Computed values

At the SevenNet-l3i5+D3(BJ) (machine-learned potential) level, MgZn5STe3Se2 [Pm] shows a transverse elastic wave velocity in the polycrystal of 1.879 km/s and a Debye temperature (elastic) of 214.1 K.
At the PBEsol level, Br_O (site 3 of 3) in β-lithium phosphate (substitution level 1/16) shows a total spin moment per cell of 0.999 Bohr magnetons and a largest single-site spin moment (m_max) of 0.260 Bohr magnetons.
At the PBEsol level, a (110) slab of CsFe2Se3 [Cmcm] (thickness t = 14.8 Å) shows a mean NN distance of 2.455 Å, a distance between the top and bottom atomic planes of the slab of 12.99 Å and a shortest nearest-neighbor distance of 2.229 Å.
At the LDA level, Nb_Hf in Hf4RuRh3 [I4/mmm] (substitution level 1/16) (remark: doubtful: it includes the strain energy of another functional's geometry) shows a ΔE_sub of 1.42 eV.
At the TASK level, a (11-20) slab of GaAlSe3 [R3c] (thickness t = 12.9 Å) (remark: doubtful: the cells may differ in a second way, such as a distortion that only some of them made, so their differences needn't come from the stated change) shows an electron affinity (EA) of 4.66 eV.
At the vdW-DF3-opt1 level, ordered Na0.25Li0.75S [C222] (remark: doubtful: the cell and its end members may not have kept one structure) shows a mixing energy relative to LiS and NaS in the I4/mmm structure of 16.64 meV atom⁻¹.
According to r2SCAN, a (110) slab of Ta5Nb4Pd [P4/mmm] (thickness t = 9.3 Å) has a mean NN distance of 2.732 Å, a distance between the top and bottom atomic planes of the slab of 6.998 Å and a shortest nearest-neighbor distance of 2.671 Å.
According to PBEsol, Rb2SiH5F [I4mm] has a Debye temperature (elastic) of 254.5 K.
At the HSE06 level, a (11-20) slab of sodium peroxide (NaO) [P6_3/mmc] (thickness t = 3.7 Å) shows a theoretical smallest direct gap of 2.413 eV.
According to LDA, a 2D slab of VPtSSe3 [Cm] (2-layer) has a magnetic moment per atom of 0.14 μB/atom.
At the r2SCAN level, As substituting for Si in La2Ni2GeSi [P4mm] (1 in 4) shows a ΔE_sub of -0.85 eV.
At the PBEsol+DMFT level, Mn3Fe3PtCo [P4mm] shows a largest local d moment surviving at long times in the paramagnet of 3.509 Bohr magnetons and a maximum short-time (τ = 0) d-shell moment of 3.683 Bohr magnetons.